DFT results

When the gas-phase reaction TaHCl4 → TaCl4 + H is calculated with PBE0-D3(BJ) (remark: not checked against measurements), the bond dissociation enthalpy at 298 K is 236.8 kJ/mol and the reaction entropy at 298 K and 1 bar is 116 J/(mol K).

We ran ωB97M-V//PBE0-D3(BJ) on the gas-phase reaction TiI → Ti + I (remark: a ground state's spin is unsure) and found that its bond dissociation enthalpy at 298 K is 274.3 kJ/mol, its Gibbs energy of reaction at 298 K and 1 bar is 247 kJ/mol, its Gibbs energy of reaction at 500 K and 1 bar is 228 kJ/mol and its Gibbs energy of reaction at 700 K and 1 bar is 209 kJ/mol.

When the gas-phase reaction AlH2(iBu) → AlH2 + iBu is calculated with ωB97M-V//PBE0-D3(BJ) (remark: not checked against measurements), the bond dissociation enthalpy at 298 K is 334.9 kJ/mol, the Gibbs energy of reaction at 298 K and 1 bar is 284 kJ/mol, the Gibbs energy of reaction at 500 K and 1 bar is 248 kJ/mol and the Gibbs energy of reaction at 700 K and 1 bar is 212 kJ/mol.

When the gas-phase reaction BCl(NMe2)2 → BCl(NMe2) + NMe2 is calculated with r²SCAN-D4//PBE0-D3(BJ) (remark: not checked against measurements), the bond dissociation enthalpy at 298 K is 425.0 kJ/mol.

We ran CCSD(T)//PBE0-D3(BJ) on the gas-phase reaction SnMe3(iBu) → SnMe3 + iBu and found that its bond dissociation enthalpy at 298 K is 285.5 kJ/mol.

When the gas-phase reaction Hf(NMe2)3(hfac) → Hf(NMe2)3 + hfac (hfac: hexafluoroacetylacetonato) is calculated with r²SCAN-D4//PBE0-D3(BJ) (remark: not checked against measurements), the bond dissociation enthalpy at 298 K is 539.6 kJ/mol.

We ran CCSD(T)//PBE0-D3(BJ) on the gas-phase reaction SnCl3(NSi2H6) → SnCl3 + NSi2H6 (NSi2H6: disilylamido) (remark: not checked against measurements) and found that its bond dissociation enthalpy at 298 K is 338.7 kJ/mol.

When the gas-phase reaction SnCl3(NHtBu) → SnCl3 + NHtBu is calculated with CCSD(T)//PBE0-D3(BJ) (remark: not checked against measurements), the bond dissociation enthalpy at 298 K is 290.4 kJ/mol.

We ran ωB97M-V//PBE0-D3(BJ) on the gas-phase reaction TaF5(NH3) → TaF5 + NH3 (remark: not checked against measurements) and found that its bond dissociation enthalpy at 298 K is 128.6 kJ/mol, its Gibbs energy of reaction at 298 K and 1 bar is 87 kJ/mol, its Gibbs energy of reaction at 500 K and 1 bar is 58 kJ/mol and its Gibbs energy of reaction at 700 K and 1 bar is 30 kJ/mol.

We ran PBE0-D3(BJ) on the gas-phase reaction Ga(vinyl)Cl2 → GaCl2 + vinyl (remark: not checked against measurements) and found that its bond dissociation enthalpy at 298 K is 335.1 kJ/mol and its reaction entropy at 298 K and 1 bar is 174 J/(mol K).

When the gas-phase reaction MoCpMe(CO)3 → MoMe(CO)3 + Cp is calculated with ωB97M(2)//PBE0-D3(BJ) (remark: not checked against measurements; far from the other functionals), the bond dissociation enthalpy at 298 K is 456.5 kJ/mol.

We ran CCSD(T)//PBE0-D3(BJ) on the gas-phase reaction Ir(Me-amd)(cod) → Ir(Me-amd) + cod (Me-amd: N,N'-dimethylacetamidinato, cod: 1,5-cyclooctadiene) (remark: not checked against measurements) and found that its bond dissociation enthalpy at 298 K is 487.0 kJ/mol.

We ran ωB97M(2)//PBE0-D3(BJ) on the gas-phase reaction Si(NCO)(NMe2)3 → Si(NMe2)3 + NCO (remark: not checked against measurements) and found that its bond dissociation enthalpy at 298 K is 536.7 kJ/mol.

We ran r²SCAN-D4//PBE0-D3(BJ) on the gas-phase reaction SeH(iBu) → SeH + iBu and found that its bond dissociation enthalpy at 298 K is 245.4 kJ/mol.

We ran ωB97M-V//PBE0-D3(BJ) on the gas-phase reaction Zr(SiH3)Cl3 → ZrCl3 + SiH3 (remark: not checked against measurements) and found that its bond dissociation enthalpy at 298 K is 227.5 kJ/mol, its Gibbs energy of reaction at 298 K and 1 bar is 182 kJ/mol, its Gibbs energy of reaction at 500 K and 1 bar is 150 kJ/mol and its Gibbs energy of reaction at 700 K and 1 bar is 118 kJ/mol.

When the gas-phase reaction InCl2(NH2) → InCl2 + NH2 is calculated with r²SCAN-D4//PBE0-D3(BJ) (remark: not checked against measurements), the bond dissociation enthalpy at 298 K is 266.7 kJ/mol.